1. otherwise H-covered Si(001)-2×1, reaction GeH2(g) → GeH2* (addition to dangling bonds; the Ge atom bridges the two sites) at the two atoms of one dimer (bare Ge and bare Ge), 2.36 nm² cell: r2SCAN+rVV10 (remark: not checked against measurements) energy of the product relative to the separated reactants -2.84 eV
2. reaction Al(CH3CH(CH2)CH3)2(Me-amd)* → Al(CH3CH(CH2)CH3)2* + Me-amd* on Al-terminated θ-CuAl2(001), Me-amd: N,N'-dimethylacetamidinate: optB88-vdW//rev-vdW-DF2 (remark: this method puts whole depositions too far uphill) surface reaction energy ΔE, each adsorbate in its own cell 0.18 eV
3. (100) surface of copper carrying 3.9 Br per nm² on the terrace, etch step *CuBr + *Br → CuBr2(g) (the Cu is an adatom, and takes Br from the terrace), A = 1.01 nm² per surface cell: r2SCAN+rVV10 (remark: not checked against measurements) E_rxn to the adsorbed product state -0.09 eV
4. reaction Al(N(CH3)2)3* → Al(N(CH3)2)2* + N(CH3)2* on Al-terminated Al3Ti(110): RPBE//rev-vdW-DF2 (remark: this method puts whole depositions too far uphill) surface reaction energy ΔE, each adsorbate in its own cell -0.58 eV
5. Mo(110) with an ordered (2×1) O adlayer in triply coordinated sites at θ = 1/2, reaction WF6 → WF5* + F* (dissociative adsorption), lateral cell area of 1.12 nm²: rev-vdW-DF2//r2SCAN+rVV10 (remark: not checked against measurements; other bonds change too) energy of the product relative to the separated reactants -1.19 eV
6. reaction Pt(CH3)2(cod)* → Pt(CH2)(CH3)(cod)* + H* on Si-terminated PtSi(011) (axes b < a < c), cod: 1,5-cyclooctadiene: r2SCAN+rVV10//rev-vdW-DF2 (remark: this method puts whole depositions too far uphill) surface reaction energy ΔE, each adsorbate in its own cell -1.11 eV
7. the reaction cyclo[CH(SiH3)CHCHCHCH]* → (Cp)* + SiH3* on Ni/Si-terminated NiSi(111): rev-vdW-DF2 (remark: not checked against measurements) surface reaction energy ΔE, each adsorbate in its own cell -0.78 eV
8. reaction Ru(EtCp)2* → Ru(cyclo[C(CH2CH3)CCHCHCH])(EtCp)* + H* on Ru(10-15): optB88-vdW//rev-vdW-DF2 (remark: this method puts whole depositions too far uphill) surface reaction energy ΔE, each adsorbate in its own cell -2.32 eV
9. the reaction NiO(Me-amd)* → NiO* + Me-amd* on Ni(111), Me-amd: N,N'-dimethylacetamidinate: r2SCAN+rVV10//rev-vdW-DF2 (remark: this method puts whole depositions too far uphill) surface reaction energy ΔE, each adsorbate in its own cell 0.51 eV
10. bare Pt(111), reaction HfCl4 → HfCl3* + Cl* at a full inhibitor layer of acetic acid (bound by AcOH → C2H3O2* + ½ H2; 7.2 per nm²), 1.67 nm² cell: r2SCAN+rVV10 (remark: not checked against measurements; includes a rearrangement of the surface; the inhibitors move aside, over an unknown barrier) reaction energy from the separated reactants to the adsorbed products -1.65 eV
11. GaAs(110), with one OH on each top Ga and one H on each top As, etch step *Ga + *AsH + HF(g) + HF(g) → *Ga-F + *AsH-H + HF(g) (HF splitting its H-F bond over Ga and AsH, with a second HF as the proton's relay), 1.35 nm² cell: rev-vdW-DF2//r2SCAN+rVV10 (remark: not checked against measurements; an adsorbed atom ends beneath the surface; the surface is metastable, as it has a lower form) overall reaction energy at the most favorable site found, separated reactants to separated products -0.12 eV
12. non-crystalline SiCN hydrogenated to 39 at.% H (cell formula Si₃₆N₂₂C₂₈H₅₄), reaction Si-N + HF → Si-F + H-N of one molecule with one Si-N bond, attack on Si (linked to 3 N, 1 C) with N leaving (linked to 1 H, 2 Si, at 118° and 128° to the breaking bond), for one representative linkage of 1.72 Å: PBE0-D3(BJ) on r2SCAN+rVV10 geometries (remark: the same calculation in r2SCAN+rVV10 missed its lab check on reaction energies; the glass is a bond-switching model) net reaction energy E_rxn (reference: molecule in vacuum and empty glass matrix, negative values favorable) -0.21 eV